Calculated properties

[strained cells' stresses (r²SCAN+rVV10)] TlSe-type thallium monosulfide: longitudinal elastic modulus (AMSET input) = 54 GPa
[strained cells' stresses (r²SCAN)] gamma-P3N5 [Imm2]: longitudinal elastic modulus (AMSET input) = 318 GPa
[strained cells' stresses (r²SCAN)] calcite-type indium borate, temperature: 300, bands: hse06, carriers: holes, doping: 19: longitudinal elastic modulus (AMSET input) = 277 GPa
[strained cells' stresses (r²SCAN)] sulvanite-type Cu3VTe4 [P-43m], temperature: 300, bands: hse06, carriers: electrons, doping: 19: longitudinal elastic modulus (AMSET input) = 61 GPa
[strained cells' stresses (r²SCAN)] Be2GeO4 [I-42d], temperature: 300, bands: hse06, carriers: electrons, doping: 19: longitudinal elastic modulus (AMSET input) = 329 GPa
[strained cells' stresses (r²SCAN)] spinel zinc gallate, temperature: 300, bands: hse06, carriers: holes, doping: 19: longitudinal elastic modulus (AMSET input) = 314 GPa
[strained cells' stresses (r²SCAN+rVV10)] gold(I) sulfide [Pn3̄m, no. 224], temperature: 300, carriers: holes, doping: 19: longitudinal elastic modulus (AMSET input) = 87 GPa
[strained cells' stresses (r²SCAN+rVV10)] InScSe₂ [R3̄m, no. 166], temperature: 600, bands: hse06, carriers: electrons, doping: 19: longitudinal elastic modulus (AMSET input) = 86 GPa
[strained cells' stresses (r²SCAN)] ZnLi₄N₂ [R3̄m, no. 166]: longitudinal elastic modulus (AMSET input) = 134 GPa
[strained cells' stresses (r²SCAN+rVV10)] defect chalcopyrite HgIn2Te4 [I-4]: longitudinal elastic modulus (AMSET input) = 49 GPa
[DFT (r2SCAN)] double perovskite MoZnBa₂O₆, temperature: 300, carriers: holes, doping: 19: longitudinal elastic modulus (AMSET input) = 225 GPa
[strained cells' stresses (r²SCAN)] AgSrP [P6₃/mmc, no. 194]: longitudinal elastic modulus (AMSET input) = 115 GPa
[strained cells' stresses (r²SCAN+rVV10)] SrLiN [P4₂/mmc, no. 131], temperature: 300, bands: hse06, carriers: holes, doping: 19: longitudinal elastic modulus (AMSET input) = 98 GPa
[DFT (r2SCAN)] spinel cadmium aluminate, temperature: 600, carriers: holes, doping: 19: longitudinal elastic modulus (AMSET input) = 291 GPa
[strained cells' stresses (r²SCAN+rVV10)] NbTlCl₆ [R3̄, no. 148], temperature: 300, bands: hse06, carriers: holes, doping: 19: longitudinal elastic modulus (AMSET input) = 32 GPa
[strained cells' stresses (r²SCAN)] AlGaAcH [P3m1, no. 156], temperature: 300, bands: hse06, carriers: holes, doping: 19: longitudinal elastic modulus (AMSET input) = 143 GPa
[DFT (r2SCAN)] MgSe [P63/mmc], temperature: 300, carriers: holes, doping: 19: longitudinal elastic modulus (AMSET input) = 78 GPa
[strained cells' stresses (PBEsol)] HoAgTe₂ [P4̄2₁m, no. 113]: longitudinal elastic modulus (AMSET input) = 79 GPa
[strained cells' stresses (r²SCAN+rVV10)] ZnCd₃Te₄ [I4̄2m, no. 121], temperature: 300, bands: hse06, carriers: electrons, doping: 19: longitudinal elastic modulus (AMSET input) = 66 GPa
[strained cells' stresses (r²SCAN+rVV10)] tetragonal lead titanate [P4mm, no. 99], temperature: 300, carriers: holes, doping: 19: longitudinal elastic modulus (AMSET input) = 161 GPa
[strained cells' stresses (r²SCAN+rVV10)] BiTlCs₂Br₆ [P2₁/c, no. 14], temperature: 300, bands: hse06, carriers: holes, doping: 19: longitudinal elastic modulus (AMSET input) = 23 GPa
[strained cells' stresses (PBEsol)] HoKS₂ [R3̄m, no. 166], temperature: 300, carriers: holes, doping: 19: longitudinal elastic modulus (AMSET input) = 89 GPa